crystal, symmetry, method, remark, surface energy [J m-2]
Ca₃Lu₈O₁₆Sr(001), P4̄m2, r2SCAN, may be polar, 1.66